At the r2SCAN meta-GGA level, TiWMoCr in F-43m, cubic shows a magnetic moment per atom of 0.00 μB per atom.
At the r2SCAN meta-GGA level, GdIr2B2 in Fddd, orthorhombic shows a magnetic moment per atom of 1.47 μB per atom.